Compound; System; Functional; Largest spin moment on one atom [μB]
thortveitite-type Mn2P2O7; +1% isotropic strain within the (100) plane; DFT-PBE; 4.513